First-principles data

AgNaBeF4 [P63] by DFT-PBEsol -> mean electron effective mass 0.61 m_e
Pb2ZrTiO6 [P4mm], uniaxial strain ∥ [001]: -3% by GW (G0W0 from PBE) -> calculated smallest direct gap 3.593 eV
LiAsSe2 [P4/mmm] by r²SCAN+D3(BJ) (remark: doubtful: it includes the strain energy of another functional's geometry) -> energy relative to the Cc structure 119.5 meV/atom
GeSi3 [P-4m2] by HSE06@PBE -> calculated smallest direct gap 1.212 eV